DFT results

formula; space group; functional; result
ZnSn(BO3)2; R-3; r²SCAN+rVV10; "electron DOS mass 0.56 m_e; hole DOS mass 6.44 m_e; minimum energy separation to the next conduction band for states near the CBM 3.05 eV; smallest principal value of the conduction-band effective mass tensor 0.45 m_e; heaviest principal electron mass 0.93 m_e; abs(Ec↑ − Ec↓) 0.00 eV"
HfV4O6; Pnma; r²SCAN+U, without spin-orbit coupling, at 300 K; "electron DOS mass 10.70 m_e; hole DOS mass 10.73 m_e"
NH4Rb4Mn2Cl9; I-4m2; r²SCAN+rVV10; "electron DOS mass 10.07 m_e; hole DOS mass 13.78 m_e; minimum energy separation to the next conduction band for states near the CBM 0.00 eV; smallest principal value of the conduction-band effective mass tensor 8.19 m_e; abs(Ec↑ − Ec↓) 0.00 eV; energy separation to the next conduction band at the CBM 0.00 eV"
argutite (GeO2); -; r²SCAN+rVV10; "electron DOS mass 0.27 m_e; hole DOS mass 1.35 m_e; minimum energy separation to the next conduction band for states near the CBM 4.02 eV; smallest principal value of the conduction-band effective mass tensor 0.24 m_e; heaviest principal electron mass 0.30 m_e; abs(Ec↑ − Ec↓) 0.00 eV"
Li2CdGeS4; I-4; r2SCAN; "electron DOS mass 1.17 m_e; hole DOS mass 4.90 m_e; minimum energy separation to the next conduction band for states near the CBM 0.85 eV; smallest principal value of the conduction-band effective mass tensor 0.63 m_e; heaviest principal electron mass 1.84 m_e; abs(Ec↑ − Ec↓) 0.00 eV"
GaVI2Br; Cmcm; r²SCAN+rVV10; "electron DOS mass 2.15 m_e; hole DOS mass 1.59 m_e; minimum energy separation to the next conduction band for states near the CBM 0.22 eV; smallest principal value of the conduction-band effective mass tensor 1.08 m_e; heaviest principal electron mass 2.97 m_e; abs(Ec↑ − Ec↓) 0.67 eV"
Be2Si3CN4; P21; a calculation of effective masses (r²SCAN on HSE06's structure, without spin-orbit coupling); "electron DOS mass 0.84 m_e; hole DOS mass 1.59 m_e; avg. mh* 1.12 m_e; minimum energy separation to the next conduction band for states near the CBM 0.01 eV; smallest principal value of the conduction-band effective mass tensor 0.37 m_e; heaviest principal electron mass 0.77 m_e"
GaF3; R-3c; r2SCAN; "electron DOS mass 0.52 m_e; hole DOS mass 18.24 m_e; smallest principal value of the conduction-band effective mass tensor 0.48 m_e; heaviest principal electron mass 0.54 m_e; abs(Ec↑ − Ec↓) 0.00 eV; smallest energy separation to the next band among states near the valence band maximum 0.00 eV"
tetragonal CaSiO3 perovskite; I4/mcm; r2SCAN; "electron DOS mass 0.42 m_e; hole DOS mass 3.48 m_e; minimum energy separation to the next conduction band for states near the CBM 0.73 eV; smallest principal value of the conduction-band effective mass tensor 0.41 m_e; heaviest principal electron mass 0.43 m_e; abs(Ec↑ − Ec↓) 0.00 eV"
ScTaO4; P21/c; r²SCAN+rVV10; "electron DOS mass 1.10 m_e; hole DOS mass 2.38 m_e; minimum energy separation to the next conduction band for states near the CBM 0.53 eV; smallest principal value of the conduction-band effective mass tensor 0.36 m_e; heaviest principal electron mass 5.88 m_e; abs(Ec↑ − Ec↓) 0.00 eV"
LiCa2Mg12Ni4AlO20; P-1; r²SCAN+U+rVV10, without spin-orbit coupling, at 300 K; "electron DOS mass 3.70 m_e; hole DOS mass 4.14 m_e"
In2Ge2O7; P21/c; r²SCAN+rVV10; "electron DOS mass 0.27 m_e; hole DOS mass 7.09 m_e; minimum energy separation to the next conduction band for states near the CBM 2.34 eV; smallest principal value of the conduction-band effective mass tensor 0.27 m_e; heaviest principal electron mass 0.28 m_e; abs(Ec↑ − Ec↓) 0.00 eV"